Simulation summary

formula & space group & system & method & remark & result \\
\hline
nickel monosilicide & P4/mmm, No. 123 & (110) face, film thickness 9.2 Å & r2SCAN & - & mean nearest-neighbour distance 2.406 Å; film thickness (nucleus to nucleus) 7.444 Å; shortest interatomic distance 2.349 Å \\
CaLa2P & - & (11-20) thin film, film thickness ~8 Å, plane indexed on the ordered lattice & PBEsol & - & electronic density of states near the Fermi level (within about 0.2 eV) 1.362 states/eV per atom \\
Pd6Sn2Si & P-62m, No. 189 & (10-10) face, film thickness 6.0 Å & r2SCAN & - & mean nearest-neighbour distance 2.529 Å; film thickness (nucleus to nucleus) 4.211 Å; shortest interatomic distance 2.419 Å \\
CrRuPt4 & Amm2, No. 38 & - & PBEsol & - & magnetization M 0.18 μB per atom \\
RuO2 & Pa-3 & Rh substituting for Ru, 1 in 8 & PBEsol & - & electronic density of states near the Fermi level (within about 0.4 eV) 0.486 states/eV per atom \\
V4ZnAlC2 & P-6m2, No. 187 & (11-20) face, film thickness 5.8 Å & HSE06 & doubtful: it includes the strain energy of another functional's geometry & surface formation energy 2.85 J/m^2 \\
V2GaC MAX phase & - & substitutional Sc on the Ga site, 1 out of 8 & HISS & - & electronic density of states near the Fermi level (within about 0.4 eV) 0.420 states/eV per atom \\
Mg2GaPN4 & Pmn21 & - & r2SCAN & - & computed electronic band gap 3.13 eV \\
Zr3MoZn2 & Cmmm, No. 65 & - & PBEsol & - & heat of formation -0.22 eV atom⁻¹ \\
MnFe5 & P1, No. 1 & - & MACE-MPA-0 (machine-learned potential) & - & volume per atom 10.4 Å³ per atom \\
LaPtBi & P63mc & (11-20) surface, 4.7 Å film & HSE06 & - & ionization potential 4.11 eV \\
MgNi2Cu3 & R-3m, No. 166 & - & PBEsol & - & bulk modulus 147 GPa \\